c-indium oxide, Zn–Hf complex (Zn_In–Hf_In), charge +1, spin 1/2, on the In site with 6 O at a mean 2.19 Å and the In site with 6 O at a mean 2.19 Å, about C1 symmetry, nucleus: In with 6 O at 2.12 to 2.26 Å, 2.26 Å from the atom with the most spin
functional: r2SCAN on HSE06 geometries
remark: a lower, rearranged state exists; the isotropic part lacks core polarization
isotropic hyperfine coupling constant a_iso for ¹¹⁵In: -74.4 MHz
anisotropic ¹¹⁵In hyperfine interaction constant b (A∥ = a + 2b): -0.56 MHz